With TASK, we obtain for Nb on Hf's site near the interface of monoclinic HfO2(001) on amorphous SiO2 (1.0 Å into the monoclinic HfO2 from interface 2, at a site bonded to 7 O) (remark: one site in one model; shallow levels aren't counted) a lowest-energy charge state with the Fermi level at the valence-band maximum of monoclinic HfO2 of 1 e and a stable charge state at EF = E_CBM of monoclinic HfO2 of -1 e.